Computed values

When a Si vacancy with 2 added H atoms near the Si₃N₄/Si(001) interface (depth in Si = 1.2 Å, relative to interface 1) is calculated with r²SCAN (remark: one site in one model; shallow levels aren't counted; includes a wider rearrangement of the stack), the charge state of lowest formation energy over the whole Si band gap is 0.00 e.

When H-decorated P_Si near the interface of SiO₂ on Si(001), interface model 3 (depth in Si = 3.4 Å, relative to interface 1) is calculated with TASK (remark: one site in one model; shallow levels aren't counted), the charge state of lowest formation energy over the whole Si band gap is 0.00 e.

When a Si dangling bond (backed by three Si) with added H near the interface of HfO2/SiO2 on Si(001) (depth 0.6 Å in the Si, upper (001) face against SiO₂, interface 1) is calculated with HISS (remark: one site in one model; shallow levels aren't counted; a lower structure may be missing), the charge state of lowest formation energy over the whole Si band gap is 0.00 e.